Calculated properties

Crystal, Symmetry, System, Method, Result
CaVₓFe₁₋ₓO₃ (x = 0.5), Pnma, random substitutional alloy, r²SCAN+U, mean nearest neighbour distances (V–O) 1.93 Å; mean nearest neighbour distances (Fe–O) 2.02 Å
RbLuS2, R-3m, "(10-14) surface, ending in S over RbLu, from the bulk band edges", r²SCAN+rVV10, electron affinity 2.18 eV
CdAlSbSe, R3m, "(11-20) surface, ending in CdAlSbSe over CdAlSbSe", r²SCAN+rVV10, surface energy 0.58 J/m2
orthorhombic ClO₈Si₂Y₃(110), Pnma, "2 O (out of O₃Cl) termination above OCl (out of O₃Cl) and O, from the bulk band edges", r²SCAN, ionization energy 7.72 eV